{"compound": "low quartz (SiO2)", "system": "C_O-C_Si associate, charge +1, spin 1/2, about C1 symmetry, nucleus: O with 2 Si at 1.60 to 1.62 Å, 2.79 Å from the atom with the most spin", "method": "r2SCAN on HSE06 geometries", "¹⁷O quadrupole coupling constant [MHz]": -4.66, "∫(ρ↑ − ρ↓) dV over the atom's Voronoi cell [electrons]": 0.016}
{"compound": "ZnGaInO₄", "space_group": "P2/m, no. 10", "system": "technetium incorporated on the gallium sublattice, Ga and Zn ordered in rows, charge +3, spin 1/2, about Cs symmetry, nucleus: O with 1 Tc at 1.84 Å and 3 In at 2.34 to 2.38 Å, 1.84 Å from the atom with the most spin", "method": "r2SCAN on HSE06 geometries", "¹⁷O quadrupole coupling constant [MHz]": 2.62, "∫(ρ↑ − ρ↓) dV over the atom's Voronoi cell [electrons]": 0.080}
{"compound": "baddeleyite-type HfO2", "system": "point defect N_O, charge 0, spin 1/2, on the O site with 3 Hf at a mean 2.08 Å, about C1 symmetry, nucleus: O with 3 Hf at 2.04 to 2.14 Å, 2.8 Å from the atom with the most spin", "method": "r2SCAN on HSE06 geometries", "remark": "this charge is never the stable one", "¹⁷O quadrupole coupling constant [MHz]": -0.61, "∫(ρ↑ − ρ↓) dV over the atom's Voronoi cell [electrons]": 0.035}
{"compound": "wurtzite ZnO", "space_group": "P63mc", "system": "N on O's site next to interstitial H, charge +1, spin 1/2, about Cs symmetry, nucleus: O with 4 Zn at 1.89 to 2.00 Å, 3.21 Å from the atom with the most spin", "method": "r2SCAN on HSE06 geometries", "¹⁷O quadrupole coupling constant [MHz]": -0.64, "∫(ρ↑ − ρ↓) dV over the atom's Voronoi cell [electrons]": 0.048}